| Crystal | Symmetry | System | Method | Remark | Result |
|---|---|---|---|---|---|
| Li$_{7}$O$_{6}$Ta | R3, rhombohedral | (0001)-plane biaxial strain: -2.4% | DFT-HSE06 | - | calculated minimum direct band gap 6.021 eV |
| CuTi$_{2}$ | P2$_{1}$/m, monoclinic | - | DFT-PBEsol | without LO-TO splitting | highest Γ-point phonon frequency 271 cm-1 |
| strontium orthosilicate | P2$_{1}$/m, monoclinic | - | DFT-HSE06 | - | calculated minimum direct band gap 6.235 eV |
| N$_{4}$TaV$_{2}$Zr | Pmm2, orthorhombic | - | optPBE-vdW | - | electronic density of states near the Fermi level (within about 0.2 eV) 0.563 states/eV per atom |
| CsHgKSe$_{2}$ | I$\bar{4}$m2, tetragonal | - | DFT-PBEsol | - | bulk modulus B 17 GPa |
| Pb3SSe2 | C2/c | - | r2SCAN+rVV10 | - | atomic volume 28.0 A^3/atom |
| Ba$_{2}$Zn | Amm2, orthorhombic | - | DFT (LDA) | - | electronic density of states near the Fermi level (within about 0.2 eV) 0.978 states/eV per atom; Fermi-surface average of v$_{F}$ 2.999 10⁵ m/s; ħω_p (directional average) 3.023 eV; product of resistivity and electron mean free path, averaged over directions 24.33 10⁻¹⁶ Ω m² |
| Ag$_{2}$Al$_{3}$LiO$_{6}$ | C2/m, monoclinic | - | DFT-PBEsol | - | atomic volume 10.6 A^3/atom |
| InO$_{6}$Y$_{3}$ | R3, rhombohedral | - | MACE-MPA-0 (machine-learned potential) | - | polycrystalline shear modulus in the Voigt-Reuss-Hill approximation 56.96 GPa; polycrystalline Young's modulus (Hill) 150.4 GPa; maximum phonon frequency at Γ (simulation cell) 558.8 cm-1; energy relative to the composition-weighted average of In$_{2}$O$_{3}$ and Y$_{2}$O$_{3}$ in their R$\bar{3}$c forms 11.61 meV atom⁻¹; ν$_{H}$ 0.321; longitudinal sound velocity v$_{l}$ (polycrystalline) 6.294 km/s |
| Ag2Sb2O7 | C2/m | - | DFT-r2SCAN | - | electronic density of states near the Fermi level (within about 0.4 eV) 0.301 states/eV per atom |
| AuLiNb | Cmme, orthorhombic | at a pressure of 12 GPa | DFT-r2SCAN | - | lowest ω$_{opt}$(Γ) (< 0 if imaginary) 52.34 cm-1 |
| STe$_{2}$Zr | P2$_{1}$/m, monoclinic | - | HSE06+D3(BJ) | - | lowest ω$_{opt}$(Γ) (< 0 if imaginary) 62.46 cm-1 |